Compound	Space group	Theory	Result
Zr2TiSi2	P4/mbm, #127	PET-OMAD-S (machine-learned potential)	Debye temperature ΘD from the average sound velocity 459.9 K
HfTiSi2	C2, #5	SevenNet-0 (machine-learned potential)	Debye temperature ΘD from the average sound velocity 379.8 K
Pt2CuAl	Pmmm, #47	PBEsol	Debye temperature ΘD from the average sound velocity 331.1 K
Sn2SeSO10	C2	r2SCAN	Debye temperature ΘD from the average sound velocity 364.2 K
La4PdPt3P2As2O4	Fmm2, #42	MACE-MPA-0 (machine-learned potential)	Debye temperature ΘD from the average sound velocity 248.4 K
TlMnAsI6	P312, #149	PBEsol	Debye temperature ΘD from the average sound velocity 113.1 K
In3GaN2As2	Cm	PBEsol	Debye temperature ΘD from the average sound velocity 299.4 K
TaNb4Se2S2	C2/m, #12	PBEsol	Debye temperature ΘD from the average sound velocity 366.2 K
Rb2WF4Cl2	C2/m, #12	PBEsol	Debye temperature ΘD from the average sound velocity 155.9 K
Ba4InGa3Bi4	P3m1, #156	PET-MAD-S 1.6 (machine-learned potential)	Debye temperature ΘD from the average sound velocity 158.2 K
stannite copper cadmium germanium sulfide	-	PBEsol	Debye temperature ΘD from the average sound velocity 309.2 K
Zr2ScRhCu2Al3	Amm2, #38	MACE-MPA-0 (machine-learned potential)	Debye temperature ΘD from the average sound velocity 368.1 K
Cu4ScInAl2S4Se4	C2, #5	PET-OMat-S (machine-learned potential)	Debye temperature ΘD from the average sound velocity 278.5 K
Hf3TiO8	Immm, #71	SevenNet-l3i5 (machine-learned potential)	Debye temperature ΘD from the average sound velocity 497.2 K
MgHfAs2	R-3m, #166	PBEsol	Debye temperature ΘD from the average sound velocity 304.3 K
PbCd3Se4	Cm, #8	r2SCAN	Debye temperature ΘD from the average sound velocity 133.1 K
HfIr2In	I4/mmm, #139	PBEsol	Debye temperature ΘD from the average sound velocity 324.0 K
InGaNSb	Pmn21, #31	PBEsol	Debye temperature ΘD from the average sound velocity 265.0 K
Pd3AgZn	C2/m	PBEsol	Debye temperature ΘD from the average sound velocity 283.6 K
Pd3Pt3Pb14	R3m	PET-OMAD-S (machine-learned potential)	Debye temperature ΘD from the average sound velocity 112.7 K
Al2SnTe	I-42d, #122	BEEF-vdW	Debye temperature ΘD from the average sound velocity 250.6 K
Ti2CoIrAs2	P-4m2, #115	SevenNet-l3i5+D3(BJ) (machine-learned potential)	Debye temperature ΘD from the average sound velocity 299.9 K
NbWB	Cmcm	PBEsol	Debye temperature ΘD from the average sound velocity 538.1 K
Na3LiCu2As2	Pm, #6	PBEsol	Debye temperature ΘD from the average sound velocity 278.6 K; hole effective mass (harmonic mean over directions) 0.468 m_e